Computed values

Within r2SCAN+rVV10, the reaction O-[C3H9Si]* + Hf(MeCp)2Me2 → O-Hf(MeCp)2Me* + [C3H9Si]Me (Hf(MeCp)2Me2 = dimethylbis(methylcyclopentadienyl)hafnium) at a full inhibitor layer of (dimethylamino)trimethylsilane (bound by SiMe3(NMe2) + H* → SiC3H9* + C2H7N; 2.5 per nm²), less one molecule per cell, on amorphous HfO₂ with 6.7 OH/nm² (slab cell with a surface area of 1.19 nm²) (remark: an unconfirmed saddle; one patch of a glass that a learned potential made) is found to have a QTAIM charge of the reacting O atom at the transition state of -1.52 e, a QTAIM charge of the reacting Si atom at the transition state of 2.94 e, a QTAIM charge of the reacting Hf atom at the transition state of 2.23 e and a QTAIM charge of the reacting C atom at the transition state of -0.55 e.
the metathesis reaction NbCl₅ + SiH₂I₂ → NbCl₄I + SiH₂ClI in the gas phase was studied in transition-state theory with Eckart tunneling on r2SCAN-D4//ωB97X-D3(BJ) (remark: not checked against measurements), where its log₁₀ of the second-order rate constant (cm³ molecule⁻¹ s⁻¹) in the infinite-pressure limit at 100 °C equals -25.7, its log₁₀ of the second-order rate constant (cm³ molecule⁻¹ s⁻¹) in the infinite-pressure limit at 200 °C equals -23.5, its log₁₀ of the second-order rate constant (cm³ molecule⁻¹ s⁻¹) in the infinite-pressure limit at 300 °C equals -22.0 and its log₁₀ of the second-order rate constant (cm³ molecule⁻¹ s⁻¹) in the infinite-pressure limit at 400 °C equals -21.0.